First-principles data

Within hybrid DFT (HSE06), Rh on In's site in bixbyite In2O3 in Ia-3 (charge +2, spin 1, on the In site with 6 O at a mean 2.18 Å, about Ci symmetry) is found to have a summed spin population Σρ(In) of 0.02 electrons, a summed spin population Σρ(O) of 0.79 electrons and a summed spin population Σρ(Rh) of 1.19 electrons.
Within hybrid DFT (HSE06), O on P's site next to a vacancy of In in zinc-blende InP in F-43m (charge -1, spin 1/2, about Cs symmetry) is found to have a summed spin population Σρ(In) of 0.04 electrons, a summed spin population Σρ(O) of 0.00 electrons and a summed spin population Σρ(P) of 0.96 electrons.